Calculations on the silicon–titanium complex (SiHf–TiHf) in monoclinic hafnia (in the q = 0 charge state) with r2SCAN yield a net atomic charge from Bader analysis for one O atom 1.3 Å from the center of the defect of -1.50 e, a net atomic charge from Bader analysis for one O atom 1.9 Å from the center of the defect of -1.24 e, a net atomic charge from Bader analysis for one O atom 2.1 Å from the center of the defect of -1.47 e, a net atomic charge from Bader analysis for one O atom 2.2 Å from the center of the defect of -1.25 e, a net atomic charge from Bader analysis for one O atom 2.6 Å from the center of the defect of -1.33 e and a net atomic charge from Bader analysis for one O atom 2.9 Å from the center of the defect of -1.33 e.

Calculations on an Ag atom dissolved interstitially in amorphous Ni50Zr50 (initially placed in the largest voids and relaxed, averaged over sites) with r2SCAN (remark: not checked against measurements; a learned potential made the glass) yield a solution energy referenced to bulk Ag of 0.50 eV and a solution energy at the easiest hop's saddle against bulk Ag of 1.77 eV.

Calculations on monolayer SnSSe on monolayer GaSe, Se-Sn-S from the bottom, in AbbA BaC stacking (stacking listed bottom to top, anions in uppercase, layers strained to a common in-plane lattice constant) with LDA (remark: not checked against measurements) yield a perpendicular distance between facing atomic planes of neighbouring layers of 3.021 Å, an electrostatic potential difference (vacuum above minus vacuum below) of -395.8 mV, a frequency of the shearing vibration between rigid layers of 15.7 cm-1 and a LB mode frequency (rigid-layer approximation) of 28.7 cm-1.

Calculations on a C atom (bonded to 3 H and Si; one of 2 alike) of intact adsorbed SiMe2(NMe2)2 on bare hexagonal La2O3(0001) (coverage 0.83 per nm²) with r2SCAN on r2SCAN+rVV10 geometries yield a Q_Bader of C (ground state) of -0.66 e.